{"compound": "CaMgCu₂P₂ (calcium magnesium copper phosphide)", "space_group": "P3̄m1", "system": "neutral Pᵢ, relative to the pure elements, supercell of 24 atoms", "method": "r²SCAN", "formation energy [eV]": 2.12}
{"compound": "Ba₂CN₂I₂", "space_group": "C2/m", "system": "neutral C(I), 28-atom host supercell", "method": "r²SCAN", "remark": "doubtful", "largest spin moment on one atom [μB]": 2.398}
{"compound": "wolframite-type magnesium molybdate", "space_group": "P2/c", "system": "Ge(O) (next to 1 Mg and 2 Mo), sublattice concentration 1/16", "method": "PBEsol", "remark": "doubtful: two programs disagree under PBEsol", "largest spin moment on one atom [μB]": 0.353}
{"compound": "BaMg₂Ge₂ (barium magnesium germanide)", "system": "slab cut parallel to the (100) plane, ~9 Å thick, outermost Mg replaced by Al", "method": "PBEsol", "calculated band gap [eV]": 0.00}
{"compound": "LiSrCrF₆ (lithium strontium chromium fluoride)", "space_group": "P312", "system": "neutral Crᵢ, 27-atom host supercell", "method": "HSE06", "remark": "doubtful", "calculated widest gap near the Fermi level [eV]": 1.297}
{"compound": "BaCu₂S₂ (barium copper sulfide)", "space_group": "Pnma", "system": "(0 0 1) face, thickness t = 5.1 Å", "method": "PBEsol", "surface energy [J/m2]": 0.63}
{"compound": "Zr3Pd5", "space_group": "P4/mmm", "system": "neutral Zr vacancy (14-fold site), 32-atom cell, Zr-rich", "method": "r²SCAN", "formation energy [eV]": 2.98}
{"compound": "Sc2V2Ge2N", "space_group": "I4/mmm", "system": "neutral V-on-Ge antisite, 35-atom cell", "method": "r²SCAN", "remark": "doubtful", "density of states within about 0.4 eV of the Fermi level [states/eV per atom]": 0.594, "spin polarisation near the Fermi level [%]": -4.11, "net spin moment of the cell [μB]": 3.811, "largest spin moment on one atom [μB]": 2.448}
{"compound": "VCo2Ga", "space_group": "Fm-3m", "system": "Ir substituting for Co, 6.25% Ir", "method": "r²SCAN", "remark": "doubtful: the average over energy may be far from the value at the Fermi level itself, and can even change the other way", "density of states within about 0.4 eV of the Fermi level [states/eV per atom]": 0.354, "spin polarisation near the Fermi level [%]": 81.27}
{"compound": "ZrW₁₃B₁₄ (zirconium tungsten boride)", "space_group": "C2", "method": "vdW-DF", "density of states within about 0.4 eV of the Fermi level [states/eV per atom]": 0.373}
{"compound": "Ga₂AlAs₃ (gallium aluminum arsenide)", "space_group": "C2", "system": "(1 0 0) face, thickness t = 12.0 Å", "method": "HSE06", "mean distance to the nearest neighbour [Å]": 2.443, "distance between the film's outermost nuclei [Å]": 10.53, "shortest distance between two atoms [Å]": 2.423}
{"compound": "BaCuSeF(1 0 0) surface", "space_group": "P4/nmm", "system": "thickness t = 6.2 Å", "method": "HISS+SOC", "calculated band gap [eV]": 2.32, "observed": "BaCuSeF (P4/nmm): band gap 3.0 eV (298 K, bulk, undoped)"}
{"compound": "ε-tetramanganese nitride", "system": "In(Mn) (12-fold site), sublattice concentration 1/32", "method": "r²SCAN", "substitution energy [eV]": -1.05}
{"compound": "La₂Cu₄AsP₂", "space_group": "C222₁", "method": "PBEsol", "formation energy [eV/atom]": -0.69}
{"compound": "CuHg2GaTe4", "space_group": "I-4", "system": "Zn substituting for Cu, 1 in 5", "method": "SevenNet-l3i5 (machine-learned potential)", "substitution energy [eV]": -0.49}
{"compound": "CaPt3PdB", "space_group": "P6/mmm", "method": "r²SCAN", "lattice constant a [Å]": 5.444, "lattice constant c [Å]": 7.570}